ErPdTl (P-62m)
functional: r²SCAN
bulk modulus B: 96 GPa

Mn5Si (Amm2)
functional: r²SCAN
bulk modulus B: 94 GPa

trigonal CaTaAsO6 (P-31c)
functional: r²SCAN
bulk modulus B: 120 GPa

La8ZnSi2 (C2/m)
functional: r²SCAN
bulk modulus B: 36 GPa

orthorhombic La5In2Si (Pbam)
functional: r²SCAN
bulk modulus B: 44 GPa

monoclinic RuOF2 (P21/c)
functional: r²SCAN
bulk modulus B: 58 GPa

C12H12Ag2CoN8 (P-421c)
functional: r2SCAN+rVV10
bulk modulus B: 22 GPa

tetragonal BaAuIn6 (P4/mmm)
functional: r²SCAN
bulk modulus B: 49 GPa

orthorhombic SnF2
functional: r²SCAN
bulk modulus B: 13 GPa
expt.: SnF2 (monoclinic, C2/c): bulk modulus = 17.19 GPa (single crystal, 293 K, adiabatic, Hill average of single-crystal constants, ultrasonic pulse)

rhombohedral Mn2Pd4GaSb (R-3m)
functional: r²SCAN
bulk modulus B: 137 GPa

hexagonal Pr2Zn6Ge3 (P-62m)
functional: r²SCAN
bulk modulus B: 85 GPa

tetragonal Rh4Zn2InSn (P4/mmm)
functional: r²SCAN
bulk modulus B: 187 GPa

monoclinic Ba2Ag (C2/m)
functional: r²SCAN
bulk modulus B: 13 GPa

BaSr3F8 (Pm-3m)
functional: r²SCAN
bulk modulus B: 70 GPa

tetragonal AgIn4AlTe8 (P-42m)
functional: r2SCAN+rVV10
bulk modulus B: 30 GPa

tetragonal Ba4Nb4O11 (P4/mmm)
functional: r²SCAN
bulk modulus B: 162 GPa

orthorhombic Y7Ga2Te2 (Imm2)
functional: r²SCAN
bulk modulus B: 61 GPa

monoclinic PrTm3S6 (P21/m)
functional: r²SCAN
bulk modulus B: 80 GPa

Zr6ZnO (P-1)
functional: r²SCAN
bulk modulus B: 112 GPa

tetragonal YCu4Au8 (I4/mmm)
functional: r²SCAN
bulk modulus B: 136 GPa

monoclinic CrFe2SnC (C2/m)
functional: r²SCAN
bulk modulus B: 128 GPa

ZrTaSe4 (C2/m)
functional: r2SCAN+rVV10
bulk modulus B: 39 GPa

orthorhombic PuRuB4 (Cmmm)
functional: r²SCAN
bulk modulus B: 231 GPa

monoclinic Sc6InS3 (P21/m)
functional: r²SCAN
bulk modulus B: 76 GPa

orthorhombic Zr2NbC3 (Pnma)
functional: r²SCAN
bulk modulus B: 257 GPa

monoclinic Zn2TaMoO6 (P21/m)
functional: r2SCAN+U
bulk modulus B: 198 GPa

tetragonal BaRu6O12 (P4/n)
functional: r²SCAN
bulk modulus B: 151 GPa

orthorhombic CuMgO2 (Cmme)
functional: r²SCAN
bulk modulus B: 161 GPa

orthorhombic Y4InS2 (Cmcm)
functional: r2SCAN+rVV10
bulk modulus B: 78 GPa

RbGaCr2O8 (C2/m)
functional: r²SCAN
bulk modulus B: 32 GPa

cubic Ni2GaAl (Fm-3m)
functional: r²SCAN
bulk modulus B: 179 GPa

MgZrCoIr (F-43m)
functional: r²SCAN
bulk modulus B: 146 GPa